Au2AgHf (No. 225)
functional: DFT (r2SCAN)
Hf 5d contribution to N(EF) in states per eV per Hf atom: 1.30
Ag 4d contribution to N(EF) in states per eV per Ag atom: 0.054
Au 5d contribution to N(EF) in states per eV per Au atom: 0.11

ZnBaSi (No. 194)
functional: DFT (r2SCAN)
Ba 5d contribution to N(EF) in states per eV per Ba atom: 0.33
Zn 3d contribution to N(EF) in states per eV per Zn atom: 0.007
Si 3p contribution to N(EF) in states per eV per Si atom: 0.23

Bi8Ni3Ca4 (No. 115)
functional: r²SCAN+rVV10
Ca 3d contribution to N(EF) in states per eV per Ca atom: 0.40
Ni 3d contribution to N(EF) in states per eV per Ni atom: 0.71
Bi 6s contribution to N(EF) in states per eV per Bi atom: 0.022
Bi 6p contribution to N(EF) in states per eV per Bi atom: 0.58

IrRuMg2P2 (No. 72)
functional: DFT (r2SCAN)
Ru 4d contribution to N(EF) in states per eV per Ru atom: 0.51
Ir 5d contribution to N(EF) in states per eV per Ir atom: 0.26
P 3p contribution to N(EF) in states per eV per P atom: 0.28